densified glassy SiO2, reaction Si-O + HF → Si-F + H-O of one molecule with one Si-O bond, attack on Si bonded to 4 O, cleaving one typical 1.63 Å bond to O that bridges 2 Si at 148° / r²SCAN+rVV10 (remark: barely checked against measurements; the glass is a bond-switching model; probably about 0.2 eV too low, to judge by coupled cluster on molecules) / ΔE‡ (relative to the separated gas molecule and glass) 1.02 eV / reaction barrier measured from the molecule's most stable state beside the bond 0.39 eV
ZrCl3⁺ formation from gas-phase ZrCl4 (e⁻ + ZrCl4 → ZrCl3⁺ + Cl + 2e⁻) / r²SCAN-D4//ωB97X-D3(BJ) (remark: not checked against measurements) / thermochemical onset at 0 K 12.72 eV
Ni in place of one Mo atom 1.1 Å below the Si-terminated tetragonal MoSi2(112) surface / RPBE on rescaled rev-vdW-DF2 geometries (remark: the same calculation in rev-vdW-DF2 missed its lab check on pure metals; metastable, as a structure with a displaced host atom lies lower) / substitutional formation energy referenced to ferromagnetic solid Ni and to solid Mo 1.11 eV / segregation energy relative to the equivalent site 5.0 Å below the surface (negative if this site is favored) -0.69 eV
As on Se's site in free-standing monolayer 1T-PtSe2 / r²SCAN+rVV10 (remark: a lower bound, as the guest's own compounds aren't counted; not checked against measurements) / neutral defect formation energy under Pt-rich conditions, with μ_As referenced to solid As 0.52 eV / neutral defect formation energy under Se-rich conditions, with μ_As referenced to solid As 1.05 eV
removal of a neutral SiH3 fragment from In(SiH3)2⁺ in vacuum to leave In(SiH3)⁺ / ωB97M-V//ωB97X-D3(BJ) (remark: not checked against measurements) / energy change on dissociation at 0 K 2.46 eV
C (space group Fd-3m), O_C–V_C complex, charge -1, spin 3/2, about Cs symmetry, nucleus: C with 4 C at 1.54 to 1.55 Å, 6.1 Å from the atom with the most spin, mean of 2 alike / DD-PBE0 on HSE06 geometries (remark: the ground state is unsure) / carbon-13 contact hyperfine coupling 10.3 MHz / dipolar ¹³C hyperfine coupling constant T (A∥ = a_iso + 2T) 1.36 MHz / spin density integrated over the atom's Voronoi cell 0.031 electrons
hexagonal GaN, Al_Ga–F_i complex, charge +1, Cs symmetry, local vibrational mode: the highest of 7 / DFT-r2SCAN / mode kinetic energy fraction on N at 1.85 Å from the defect Al atom (higher value of 2 such neighbors) 0.37 / fraction of the mode's kinetic energy on an N atom 1.85 Å from the defect's Al (smaller fraction of 2 such atoms) 0.23 / fractional contribution of the defect's aluminum atom to the kinetic energy of the mode 0.23 / angle between the c axis and the displacement of the defect Al atom 90 degrees
second intermediate in the aqueous cleavage of the Ge-O bond of Ge(OH)3-OH by H2O2 (keeping its O-O bond), 3 further explicit waters, etchant at 1 mol/L, associative path; at this point: adduct / ωB97M-V/SMD//B3LYP-D4 / Wiberg bond index of the Ge–O bond to the leaving group 0.37 / intrinsic atomic orbital partial charge on the central germanium atom 1.73 e / net atomic charge of the leaving O from IAO population analysis -0.70 e
gas-phase dissociative electron attachment e⁻ + Ta(NEt)I3 → Ta(NEt)I2⁻ + I / ωB97M-V//ωB97X-D3(BJ) (remark: not checked against measurements; a ground state's spin is unsure) / thermochemical onset at 0 K 1.71 eV
amorphous InGaZnO4 cooled from the melt at 270 K/ps, O atom (bonded to 2 In, 1 Ga and 1 Zn; 2.63 Å from the defect) at an O vacancy holding two H (charge +2; as one H on metal and a hydroxyl; the missing O was bonded to 2 In, 1 Ga and 1 Zn; nearest metals Ga at 1.7 Å, Zn at 2.2 Å, In at 2.3 Å, In at 2.3 Å and In at 3.7 Å) / LAK on r²SCAN geometries (remark: such values missed their lab check; a learned potential made the glass) / ¹⁷O NMR quadrupolar coupling parameter C_Q 0.65 MHz
Sn substituting for one Mo atom 2.3 Å beneath the stepped Mo(321) surface / BEEF-vdW on rescaled rev-vdW-DF2 geometries (remark: the same calculation in rev-vdW-DF2 missed its lab check on pure metals) / substitutional defect formation energy with chemical potentials from solid α-Sn and solid Mo 0.95 eV / segregation energy relative to the equivalent site 4.0 Å below the surface (negative if this site is favored) 0.20 eV
CH3C(O)CHCHCHCH* → CH3C(O)CHCHCHC* + H* on Ru(0001) / harmonic transition-state theory on rev-vdW-DF2 (remark: this method missed its lab check on barriers) / log10 k_fwd (s⁻¹) at 200 °C 11.2 / log10 k_fwd (s⁻¹) at 300 °C 11.5 / log10 k_fwd (s⁻¹) at 400 °C 11.7 / log10 of the reverse rate constant in s⁻¹ at 300 °C, per site at unit coverages 8.3
the reaction (Cp)* → cyclo[CCHCHCHCH]* + H* on Si-terminated C54-TiSi2(111) / harmonic transition-state theory on rev-vdW-DF2 (remark: this method missed its lab check on barriers; the surface itself rearranges) / log10 k_fwd (s⁻¹) at 200 °C 4.0 / log10 k_fwd (s⁻¹) at 300 °C 5.7 / log10 k_fwd (s⁻¹) at 400 °C 6.9 / log10 of the reverse rate constant in s⁻¹ at 300 °C, per site at unit coverages 6.0
reaction Mo(N(CH3)2)3(NH)* → Mo(N(CH3)2)3* + NH* on Mo/N-terminated β-Mo2N(001) / harmonic transition-state theory on rev-vdW-DF2 (remark: this method missed its lab check on barriers) / log10 k_fwd (s⁻¹) at 200 °C 1.1 / log10 k_fwd (s⁻¹) at 300 °C 3.3 / log10 k_fwd (s⁻¹) at 400 °C 4.8 / log10 of the reverse rate constant in s⁻¹ at 300 °C, per site at unit coverages 1.3
gaseous Ga(iPr)3, name: triisopropylgallium / binary-encounter-Bethe (BEB) theory on Hartree-Fock orbitals with an ωB97M-V threshold (remark: not checked against measurements) / electron-impact ionization rate constant (Maxwellian EEDF, Te = 2 eV) 8.5e-16 m³/s / electron-impact ionization rate constant (Maxwellian EEDF, Te = 3 eV) 5.9e-15 m³/s / electron-impact ionization rate constant (Maxwellian EEDF, Te = 5 eV) 3.6e-14 m³/s / electron-impact ionization rate constant (Maxwellian EEDF, Te = 10 eV) 1.9e-13 m³/s
clean W(110), methoxo(methyl)bis(methylcyclopentadienyl)hafnium adsorbed on a full inhibitor layer of acetylacetone (enol) (bound by Hacac → C5H7O2* + ½ H2; 2.7 per nm²), less one molecule per cell,, surface cell area 1.48 nm² / r²SCAN+rVV10 (remark: not checked against measurements) / molecular ΔE_ads (negative for binding) -1.73 eV
interstitial C near the interface of SiO2 on the polar faces of 4H-SiC, 0.6 Å into the amorphous SiO2 from interface 2, the C face, (000-1), of 4H-SiC against SiO2, bonded to 1 C + 2 O at charge +2, bonded to 1 C + 1 H + 1 O + 1 Si at charge -2 / DFT-HSE06 (remark: one site in one model; one charge is only metastable; includes a wider rearrangement of the stack; this method missed its lab check) / Et − Ev (0/-1), a-SiO2 5.92 eV / Ec − E(0/-1), amorphous SiO2 1.55 eV
polar orthorhombic (Pca21) ZrO2 with Sr on 3.12% of the cation sites and Mo on 3.12% of the cation sites, stress-free, Zr30SrMoO64 SQS supercell, one configuration / r²SCAN+rVV10 / effective CN of Sr 6.8 / average bond length of Sr 2.389 angstrom / effective CN of Zr 6.6 / average bond length of Zr 2.144 angstrom / effective CN of Mo 5.8 / average bond length of Mo 1.953 angstrom
Si-doped monoclinic HfO2 (P21/c) with 6.25% of cation sites substituted, -3% biaxial strain relative to the polar phase's (001) plane, lowest-energy orientation for this phase, one Hf30Si2O64 SQS cell / r²SCAN+rVV10 / cell angle beta 97.3 degrees / cell volume normalized per cation site 32.87 Å3 / mean in-plane stress (tensile positive) -9.8 GPa
structurally distorted (100)-oriented cubic TaN with a bare surface, surface N atom (bonded to 5 Ta, and to Si of the adsorbate; 0.6 Å below the adsorbate-free surface's top heavy atom) beside intact adsorbed SiH4, coverage 0.65 × 10¹⁴ cm⁻² / r²SCAN+rVV10 (remark: the thin slab distorts; the surface is metastable, as it has a lower form; at best metastable, as a reacted form is lower) / distance from N to its nearest bonded Ta neighbour 2.25 angstrom / longest N–Ta bond length 2.48 angstrom / r(N_surf–Si_ads) 1.74 angstrom
Si–C bond cleavage in the SiC or SiCO cluster model Si(CH2SiH3)F2-CH2SiH3 by OH⁻ in aqueous solution, associative pathway, 3 additional explicit waters, etchant concentration 1 mol/L / ωB97M-V/SMD//B3LYP-D4 (remark: this method missed its lab check) / ΔG‡ at 25 °C (maximum rise in G from the reactants or any prior minimum) 121.2 kJ mol⁻¹ / log10 of the reaction rate per bond in 1/s from the Eyring equation at 25 °C with 1 M etchant -8.4 / log_10 of the second-order transition-state theory rate constant per bond in M⁻¹ s⁻¹ (25 °C, dilute limit) -3.9
reaction Al(N(CH3)2)2(Cp)* → Al(N(CH3)2)(Cp)* + N(CH3)2* on Al-terminated Al3Ta(110) / rev-vdW-DF2 (remark: this method missed its lab check) / reaction barrier measured from the adsorbed reactant 0.59 eV / Ea,app (from the gas-phase reactant) -2.49 eV
spinel CuRh2S4 (space group Fd-3m), r2SCAN structure / DFT-PBEsol / G/A (ballistic) across (001) 0.270 ×10¹⁵ S/m² / G/A (ballistic) across (110) 0.295 ×10¹⁵ S/m² / G/A (ballistic) across (111) 0.307 ×10¹⁵ S/m²
the gas-phase dissociation YCl3(CO) → YCl3 + CO / B2GP-PLYP-D3(BJ)//ωB97X-D3(BJ) (remark: not checked against measurements) / bond strength (BDE, 0 K) 0.66 eV